| compound | system | functional | remark | result |
|---|---|---|---|---|
| α-cristobalite SiO2(101) surface with 4.9 single silanol groups/nm² | reaction O-GaMe2* + O → O-GaMe(CH2)* + OH (hydrogen abstraction by a radical; following O-H* + GaMe3 → O-GaMe2* + CH4; the grafted Ga is bonded to one O and one OH of the surface), periodic cell with a 1.63 nm² cross section | r2SCAN+rVV10 | - | TS bond length of the new O-H bond 1.32 Å; TS bond length of the scissile C-H bond 1.23 Å; lower bound on the magnitude of the TS imaginary frequency 505 cm^-1 |
| pristine W(110) | reaction OctPO3H2 → C8H18O3P* + H* (by O-H scission; OctPO3H2 = octylphosphonic acid), lateral cell area: 1.48 nm² | r2SCAN+rVV10 | crowded by its periodic images | d_TS(O–H) of the bond cleaved in the reaction 1.14 Å; TS imaginary frequency (lower bound) 665 cm^-1; ZPE(TS) − ZPE(separated reactants) -0.18 eV |
| pristine Ru(0001) | reaction Hhfac → hfac* + H* (by O-H scission; Hhfac = hexafluoroacetylacetone (enol)), lateral cell area: 1.01 nm² | r2SCAN+rVV10 | - | d_TS(O–H) of the bond cleaved in the reaction 1.34 Å; TS imaginary frequency (lower bound) 1347 cm^-1 |